Calculated properties

| Crystal | Symmetry | System | Method | Result |
|---|---|---|---|---|
| cubic PtCa2Li | Fm-3m | - | r2SCAN | average interband ε_2 from 800 to 2500 nm 27.8; average C_abs/V of a small sphere in water (λ = 700–1350 nm) 6.8 μm² per μm³; average C_abs/V of a small sphere in water (λ = 400–700 nm) 36.4 μm² per μm³ |
| cubic RhSr2Li | Fm-3m | wavelength: 633, thickness: 10 | PBEsol | average interband ε_2 from 800 to 2500 nm 36.7 |
| tetragonal Ga3Mg5 | I4/mcm | - | r2SCAN | average interband ε_2 from 800 to 2500 nm 72.9; average C_abs/V of a small sphere in water (λ = 700–1350 nm) 2.1 μm² per μm³; average C_abs/V of a small sphere in water (λ = 400–700 nm) 9.8 μm² per μm³ |
| orthorhombic YLu2S4 | Cmmm | - | r2SCAN | average interband ε_2 from 800 to 2500 nm 0.1; average C_abs/V of a small sphere in water (λ = 700–1350 nm) 28.4 μm² per μm³; average C_abs/V of a small sphere in water (λ = 400–700 nm) 2.9 μm² per μm³ |
| tetragonal Al2Au2Th | I4/mmm | - | r2SCAN | average interband ε_2 from 800 to 2500 nm 26.7; average C_abs/V of a small sphere in water (λ = 700–1350 nm) 5.8 μm² per μm³; average C_abs/V of a small sphere in water (λ = 400–700 nm) 17.7 μm² per μm³ |
| rhombohedral Hf2CN | R-3m | - | r2SCAN | average interband ε_2 from 800 to 2500 nm 2.4; average C_abs/V of a small sphere in water (λ = 700–1350 nm) 7.4 μm² per μm³; average C_abs/V of a small sphere in water (λ = 400–700 nm) 31.5 μm² per μm³ |
| cubic PtLiSb | F-43m | - | r2SCAN | average interband ε_2 from 800 to 2500 nm 17.7; average C_abs/V of a small sphere in water (λ = 700–1350 nm) 2.2 μm² per μm³; average C_abs/V of a small sphere in water (λ = 400–700 nm) 47.2 μm² per μm³ |
| NbMoSeS2 | P21/m | - | r2SCAN | average interband ε_2 from 800 to 2500 nm 10.4; average C_abs/V of a small sphere in water (λ = 700–1350 nm) 5.1 μm² per μm³; average C_abs/V of a small sphere in water (λ = 400–700 nm) 8.9 μm² per μm³ |
| D03 AlCu3 | - | - | r2SCAN | average interband ε_2 from 800 to 2500 nm 0.4; average C_abs/V of a small sphere in water (λ = 700–1350 nm) 0.5 μm² per μm³; average C_abs/V of a small sphere in water (λ = 400–700 nm) 29.6 μm² per μm³ |
| hexagonal Pd2Na6As | P-62m | - | r2SCAN | average interband ε_2 from 800 to 2500 nm 8.0; average C_abs/V of a small sphere in water (λ = 700–1350 nm) 4.3 μm² per μm³; average C_abs/V of a small sphere in water (λ = 400–700 nm) 32.0 μm² per μm³ |
| Na3Pd4As4 | Pmmm | - | r2SCAN | average interband ε_2 from 800 to 2500 nm 29.3; average C_abs/V of a small sphere in water (λ = 700–1350 nm) 9.1 μm² per μm³; average C_abs/V of a small sphere in water (λ = 400–700 nm) 28.8 μm² per μm³ |
| cubic Nb2SrBaO6 | Fm-3m | - | r2SCAN | average interband ε_2 from 800 to 2500 nm 0.3; average C_abs/V of a small sphere in water (λ = 700–1350 nm) 52.9 μm² per μm³; average C_abs/V of a small sphere in water (λ = 400–700 nm) 10.4 μm² per μm³ |
| rock salt tin antimonide | - | - | r2SCAN+rVV10 | average interband ε_2 from 800 to 2500 nm 46.3; average C_abs/V of a small sphere in water (λ = 700–1350 nm) 1.7 μm² per μm³; average C_abs/V of a small sphere in water (λ = 400–700 nm) 5.5 μm² per μm³ |
| Zr2CuSb3 | P-4m2 | - | r2SCAN | average interband ε_2 from 800 to 2500 nm 24.9; average C_abs/V of a small sphere in water (λ = 700–1350 nm) 5.6 μm² per μm³; average C_abs/V of a small sphere in water (λ = 400–700 nm) 12.6 μm² per μm³ |
| tetragonal Pd2SrSi2 | I4/mmm | - | r2SCAN | average interband ε_2 from 800 to 2500 nm 25.8; average C_abs/V of a small sphere in water (λ = 700–1350 nm) 6.3 μm² per μm³; average C_abs/V of a small sphere in water (λ = 400–700 nm) 33.6 μm² per μm³ |
| tetragonal NiCaNa3Ge | P4/nmm | - | r2SCAN | average interband ε_2 from 800 to 2500 nm 28.1; average C_abs/V of a small sphere in water (λ = 700–1350 nm) 4.9 μm² per μm³; average C_abs/V of a small sphere in water (λ = 400–700 nm) 67.3 μm² per μm³ |
| tetragonal SnIn2Pt5Pd4 | P4/mmm | - | r2SCAN | average interband ε_2 from 800 to 2500 nm 33.3; average C_abs/V of a small sphere in water (λ = 700–1350 nm) 3.4 μm² per μm³; average C_abs/V of a small sphere in water (λ = 400–700 nm) 12.6 μm² per μm³ |
| trigonal HfGa3N4 | P3m1 | - | r2SCAN | average interband ε_2 from 800 to 2500 nm 4.5; average C_abs/V of a small sphere in water (λ = 700–1350 nm) 14.0 μm² per μm³; average C_abs/V of a small sphere in water (λ = 400–700 nm) 14.4 μm² per μm³ |
| orthorhombic AuNiSr4 | Pmc2_1 | - | r2SCAN | average interband ε_2 from 800 to 2500 nm 30.4; average C_abs/V of a small sphere in water (λ = 700–1350 nm) 6.0 μm² per μm³; average C_abs/V of a small sphere in water (λ = 400–700 nm) 38.5 μm² per μm³ |
| hexagonal AlZn | P6_3/mmc | - | r2SCAN | average interband ε_2 from 800 to 2500 nm 91.6; average C_abs/V of a small sphere in water (λ = 700–1350 nm) 1.1 μm² per μm³; average C_abs/V of a small sphere in water (λ = 400–700 nm) 3.2 μm² per μm³ |
| trigonal Zr5Rb2Se6S2 | P-3m1 | - | r2SCAN | average interband ε_2 from 800 to 2500 nm 11.5; average C_abs/V of a small sphere in water (λ = 700–1350 nm) 13.3 μm² per μm³; average C_abs/V of a small sphere in water (λ = 400–700 nm) 24.6 μm² per μm³ |
| hexagonal Ni12Sc2P7 | P-6 | - | r2SCAN | average interband ε_2 from 800 to 2500 nm 40.4; average C_abs/V of a small sphere in water (λ = 700–1350 nm) 6.1 μm² per μm³; average C_abs/V of a small sphere in water (λ = 400–700 nm) 16.8 μm² per μm³ |
| SrCa3Pt | Amm2 | - | r2SCAN | average interband ε_2 from 800 to 2500 nm 31.5; average C_abs/V of a small sphere in water (λ = 700–1350 nm) 6.3 μm² per μm³; average C_abs/V of a small sphere in water (λ = 400–700 nm) 58.6 μm² per μm³ |
| tetragonal AlGa | P4/mmm | - | r2SCAN | average interband ε_2 from 800 to 2500 nm 38.1; average C_abs/V of a small sphere in water (λ = 700–1350 nm) 0.8 μm² per μm³; average C_abs/V of a small sphere in water (λ = 400–700 nm) 1.7 μm² per μm³ |